DFT results

[r²SCAN] amorphous Ga-Zn oxide (Ga:Zn = 2:1), Ga atom (bonded to 4 O; 3.73 Å from the defect) at an O vacancy holding two H (charge 0; as two H on metals; the missing O was bonded to 2 Ga and 2 Zn; nearest metals Ga at 2.2 Å, Ga at 2.4 Å, Zn at 2.5 Å, Zn at 2.6 Å and Ga at 3.6 Å) (remark: such values missed their lab check; a learned potential made the glass; the sign means little, as η is near 1): ⁷¹Ga quadrupolar coupling constant C_Q = 18.3 MHz, quadrupolar asymmetry parameter η_Q = 0.96
[ωB97X-D3(BJ)] gas-phase protolysis MoH2(EtCp)2 + N2H4 → MoH2(NH2NH)(EtCp) + EtCpH, EtCpH: 1-ethylcyclopentadiene: Mo-N bond length in the first product (bond formed by the reaction) = 1.93 Å, Mayer bond order of the first product's new molybdenum–nitrogen bond = 1.26, Hirshfeld charge of Mo in the first product = 0.38 e, d(H–C) of the new bond in the second product = 1.11 Å, second-product Mayer bond order for the newly created H–C bond = 0.92
[HSE06] wurtzite GaN, Li substituting for Ga next to B substituting for Ga, total spin moment of 0 μB in the 0 charge state and 1 μB in the -1 charge state (remark: the same atoms are lower as another defect; a lower electronic state was found; one vibration describes it poorly; from an extrapolated curve; such values missed their lab check): Huang-Rhys parameter for charge state -1, from the relaxed geometry of charge state 0 = 64
[LAK on r²SCAN geometries] amorphous In-Zn oxide (In:Zn = 1:5), O atom (bonded to 4 Zn; 2.93 Å from the defect) at an O vacancy (charge 0; the missing O was bonded to 4 Zn; nearest metals Zn at 1.6 Å, Zn at 1.7 Å, Zn at 1.8 Å, Zn at 2.5 Å and In at 3.0 Å) (remark: such values missed their lab check; a learned potential made the glass; it may ionize in a larger cell): ¹⁷O quadrupole coupling constant (C_Q) = 1.17 MHz
[HSE06 on r²SCAN geometries] initially bare monoclinic HfO2(-111), then modified (O replaced by S: 5.3 per nm²), recoil ejection of HfS from the surface, kick along the outward normal to the group HfS as a whole with ligands that it shared with its neighbours, which has 3 Hf-O, 2 Hf-S and 1 S-Hf bonds to the surface and whose Hf lies 1.44 Å below the highest atom, 1.31 nm² cell at 0 K (remark: not checked against measurements): unrelaxed removal energy of neutral HfS (all atoms fixed) = 14.89 eV
[r²SCAN+rVV10] Si3N4 (amorphous, surface NH2: 4.3 nm⁻², surface NH: 4.3 nm⁻²), etch step (*N)2SiF2 + HF(g) → (*N)SiF3 + *NH (HF breaking the Si-N back bond; once the site has reacted with 1 HF), Si site, starting coordination 2 F (1.59, 1.60 Å) + 2 N (1.72, 1.73 Å), rupture of the 1.72 Å bond, lateral cell area 1.16 nm² (remark: not checked against measurements; one patch of a glass that a learned potential made; one site of one small amorphous model; the surface is metastable, as it has a lower form): pre-reaction adsorption energy (negative = favorable) = -0.83 eV, reaction energy at the most favourable site found (product relative to separated reactants) = -1.49 eV
[r²SCAN] IrAl (Pm-3m, no. 221), free-standing wire, 2 nm across and running along [111],, Al61Ir61 per period, 122 atoms in total (remark: not checked against measurements): E − E_bulk per atom at 0 K = 0.386 eV/atom, excess energy per unit nominal surface area at 0 K = 2.31 J/m^2
[RPBE//rev-vdW-DF2] the reaction SiBr3N(CH3)2* → N(CH3)2* + SiBr3* on Si-terminated ZrSi2(021) (axes c < a < b) (remark: only an estimate, as no saddle converged): E_a,app (from the gas-phase reactant) = 1.93 eV
[LAK on r²SCAN geometries] amorphous oxide with a metal composition of In:Ga:Zn = 1:1:2, Zn atom (bonded to 4 O; 3.51 Å from the defect) at an O vacancy (charge 0; the missing O was bonded to 2 Ga and 1 Zn; nearest metals Ga at 1.5 Å, Ga at 1.7 Å, Zn at 2.0 Å, Zn at 3.5 Å and Ga at 3.6 Å) (remark: such values missed their lab check; a learned potential made the glass): zinc-67 quadrupolar coupling C_Q = -12.2 MHz
[r²SCAN] V2AlC (P6_3/mmc, no. 194), vacancy-mediated Hf diffusion, Al-site substitutional–vacancy pair, vacancy also on the Al site: Hf magnetic moment in the lowest-energy configuration = 0 Bohr magnetons, ΔV_rel (ground state) = 5.7 Å3, d_min(Hf-V) in the lowest-energy configuration = 2.77 Å, d_min(Hf-Al) in the lowest-energy configuration = 2.91 Å
[r²SCAN+rVV10//rev-vdW-DF2] the reaction Si3H8* → SiH3SiH2SiH2* + H* on Ru/Si-terminated CsCl-type RuSi(110) precovered with 14.4 Si per nm², 0.97 nm² cell (remark: not checked against measurements; the surface itself rearranges): Δ_rE for separately adsorbed species = -0.37 eV
[rev-vdW-DF2] the transition state for diffusion of C into the stepped Ru(10-15) surface, 1.0 C atoms/nm², between its most stable site on the surface and that up to 2.15 Å deep: height of the carbon atom over the uppermost atoms of the pristine surface = -0.37 Å, closest carbon–ruthenium contact distance = 1.84 Å, atoms-in-molecules (AIM) charge of carbon = -0.58 e
[optB88-vdW//rev-vdW-DF2] cyclo[C(CH3)CH2CH2CH2CH]* + * → cyclo[C(CH3)CH2CH2CHCH]* + H* over Ir(100) (remark: not checked against measurements): Δ_rE for separately adsorbed species = -0.41 eV
[PBE0-D3(BJ) on r²SCAN+rVV10 geometries] amorphous GeSe, reaction Ge-Se + H2 → Ge-H + H-Se of one molecule with one Ge-Se bond, at one 2.53 Å bond picked for a low transition state, with the attacked Ge bonded to 2 Se and 1 Ge, and the leaving Se to 2 Ge at an angle of 99° to the bond (remark: a learned potential made the glass): calculated supercell bandgap at the Γ point prior to insertion of the molecule = 1.99 eV, calculated Γ–Γ gap of the periodic cell at the reactant-complex geometry = 2.01 eV, calculated product-state energy gap of the cell at the Gamma point = 2.06 eV
[HSE06] zinc-blende AlAs (F-43m), interstitial Zn, in the lowest form on its migration path (remark: not checked against measurements): V_rel (q = +2, E_F = VBM) = 12.9 Å3, trace of the relaxation volume tensor for q = +2, E_F at the CBM = 6.1 Å3
[HSE06 on r²SCAN geometries] amorphous Ga-Zn mixed oxide with a molar Ga-to-Zn ratio of 5:1, Zn atom (bonded to 4 O; 3.66 Å from the defect) at an O vacancy holding two H (charge 0; as two H on metals; the missing O was bonded to 2 Ga and 1 Zn; nearest metals Ga at 1.7 Å, Ga at 1.9 Å, Zn at 2.0 Å, Ga at 3.0 Å and Ga at 3.2 Å) (remark: such values missed their lab check; a learned potential made the glass; the sign means little, as η is near 1): zinc-67 quadrupolar coupling C_Q = -14.3 MHz